Relaxed structures from a DFT study of C on O's site next to F on O's site in Al2O3 (R-3c)

They can include metastable forms and reference structures, such as a clean host or a free molecule. Learned potentials proposed many of the starting structures, and made any amorphous part.

A periodic cell (Al76CFO112, net moment 1 μB), relaxed in r2SCAN:
190
Lattice="4.7594 10.9914 -4.332 7.1392 -9.6175 -4.332 -11.8986 -1.3739 -4.332" pbc="T T T"
O -0.728 -1.483 -11.914
O 1.653 0.113 -11.909
O -0.932 1.379 -11.898
Al 0.001 0.005 -11.072
Al 0.013 -2.744 -10.588
Al -2.376 1.375 -10.586
Al 2.378 1.374 -10.595
O -1.651 -5.401 -9.769
O 0.923 -4.126 -9.752
O -1.643 -2.863 -9.752
O 3.305 -0.002 -9.756
O 5.493 1.261 -9.759
O 3.109 2.86 -9.755
O -3.84 -4.112 -9.727
O 3.11 -2.858 -9.748
O -4.025 -1.263 -9.747
O 0.732 -1.262 -9.749
O 5.492 -1.264 -9.746
O -1.457 -0.003 -9.748
O -4.024 1.261 -9.744
O 0.728 1.264 -9.749
O -1.657 2.86 -9.736
O -3.839 4.128 -9.747
O 0.92 4.123 -9.739
O -1.657 5.39 -9.729
Al -4.796 -5.457 -8.859
Al -0.003 -5.499 -8.912
Al -2.375 -1.375 -8.906
Al 2.383 -1.371 -8.909
Al 7.143 -1.377 -8.903
Al -4.743 2.743 -8.908
Al -0.002 2.747 -8.904
Al 4.761 2.742 -8.924
Al -2.383 6.873 -8.898
Al -4.779 -8.227 -8.399
Al -2.387 -4.121 -8.419
Al 2.379 -4.123 -8.42
Al -4.753 -0.004 -8.425
Al 0.003 -0.001 -8.423
Al 4.765 -0.006 -8.43
Al 9.515 0.006 -8.424
Al -2.376 4.126 -8.415
Al 2.381 4.119 -8.427
Al -4.755 8.254 -8.424
O -0.924 -9.615 -7.586
O -3.11 -8.349 -7.577
O -0.734 -6.753 -7.581
O -3.306 -5.478 -7.557
O 1.454 -5.499 -7.587
O -5.503 -4.223 -7.568
O -0.731 -4.235 -7.591
O 4.023 -4.228 -7.577
O -3.106 -2.635 -7.578
O 1.649 -2.639 -7.585
O 6.411 -2.633 -7.574
O -5.671 -1.379 -7.581
O -0.921 -1.377 -7.585
O 3.839 -1.375 -7.585
O 8.6 -1.358 -7.576
O -3.108 -0.113 -7.582
O 1.66 -0.114 -7.594
O 6.413 -0.112 -7.584
O -5.489 1.482 -7.576
O -0.735 1.483 -7.589
O 4.044 1.479 -7.611
O 8.79 1.487 -7.581
O -3.301 2.747 -7.578
O 1.457 2.748 -7.592
O 6.227 2.746 -7.588
F -7.805 2.803 -7.597
O -5.468 4.027 -7.594
O -0.731 4.009 -7.577
O 4.045 4.016 -7.608
O 8.784 4.012 -7.576
O -7.845 5.607 -7.589
O -3.106 5.611 -7.576
O 1.657 5.599 -7.568
O -5.675 6.876 -7.583
O -0.921 6.87 -7.575
O -3.107 8.135 -7.583
O -5.51 -6.748 -7.538
Al 2.396 1.38 -6.76
Al 4.768 5.487 -6.779
Al -7.151 -6.869 -6.727
Al -2.388 -6.864 -6.736
Al 2.382 -6.869 -6.744
Al -0.001 -2.75 -6.744
Al -4.755 -2.746 -6.733
Al 4.756 -2.745 -6.738
Al 9.533 -2.722 -6.744
Al -7.101 1.303 -6.675
Al -2.379 1.368 -6.738
Al 7.146 1.368 -6.743
Al -4.749 5.505 -6.734
Al -0.006 5.495 -6.734
Al -2.38 9.619 -6.743
Al 2.383 -9.621 -6.257
Al -0.002 -5.497 -6.26
Al 4.761 -5.49 -6.251
Al -7.142 -1.397 -6.262
Al -2.379 -1.378 -6.257
Al 2.375 -1.37 -6.261
Al 7.14 -1.374 -6.253
Al -0.004 2.731 -6.259
Al 4.789 2.748 -6.287
Al -4.749 2.751 -6.256
Al -2.375 6.87 -6.25
Al 7.152 6.88 -6.271
Al -4.769 -5.498 -6.234
Al -9.695 2.784 -6.184
Al 2.383 6.861 -6.247
O 0.918 1.341 -5.467
O 3.159 2.648 -5.501
O 3.109 -8.134 -5.417
O 0.924 -6.872 -5.425
O 5.662 -6.873 -5.408
O -1.652 -5.606 -5.414
O 3.107 -5.606 -5.418
O -8.789 -4.004 -5.417
O -4.034 -4.012 -5.404
O 0.725 -4.016 -5.419
O 5.47 -3.997 -5.401
O -6.218 -2.75 -5.411
O -1.46 -2.755 -5.417
O 3.293 -2.741 -5.415
O -8.794 -1.476 -5.422
O -4.029 -1.489 -5.413
O 0.723 -1.493 -5.425
O 5.488 -1.48 -5.414
O -6.41 0.092 -5.403
O -1.656 0.105 -5.42
O 3.119 0.111 -5.423
O -8.585 1.404 -5.424
O -3.841 1.369 -5.415
O 5.696 1.376 -5.424
O -6.404 2.629 -5.42
O -1.651 2.631 -5.412
O -4.027 4.234 -5.414
O 0.712 4.232 -5.425
O 5.512 4.251 -5.431
O -1.458 5.498 -5.409
O 3.326 5.474 -5.389
O 0.731 6.756 -5.415
O 5.497 6.791 -5.438
O 3.109 8.347 -5.41
O 0.921 9.613 -5.416
O 7.791 -5.563 -5.298
Al 4.757 -8.247 -4.572
Al -2.382 -4.124 -4.57
Al 2.377 -4.121 -4.583
Al -9.531 0.013 -4.588
Al -4.755 -0.008 -4.567
Al -0.003 -0.003 -4.577
Al 4.769 0.008 -4.58
Al -2.374 4.122 -4.566
Al 2.352 4.076 -4.641
Al 4.759 8.278 -4.574
Al 4.848 5.593 -4.172
Al 2.386 -6.871 -4.098
Al -4.759 -2.752 -4.084
Al -0.002 -2.748 -4.094
Al 4.744 -2.739 -4.09
Al 2.374 1.346 -4.116
Al -7.143 1.379 -4.066
Al -2.387 1.368 -4.089
Al 0.01 5.495 -4.07
O 1.656 -5.384 -3.26
O 1.65 -2.866 -3.255
O 1.444 -0.047 -3.267
O -5.489 1.262 -3.251
O 4.066 1.26 -3.259
O -3.113 2.858 -3.252
O 1.671 5.461 -3.252
O -0.922 -4.128 -3.246
O 3.834 -4.118 -3.246
O -3.108 -2.866 -3.245
O -5.489 -1.267 -3.25
O -0.74 -1.282 -3.249
O 4.027 -1.26 -3.248
O -3.31 -0.007 -3.249
O -0.764 1.226 -3.241
C 1.711 2.88 -3.215
O -0.939 4.134 -3.233
Al -2.381 -1.38 -2.409
Al 2.371 -1.377 -2.413
Al -0.02 2.713 -2.397
Al -0.003 -0.001 -1.93
O 0.923 -1.368 -1.083
O -1.655 -0.121 -1.078
O 0.697 1.467 -1.035
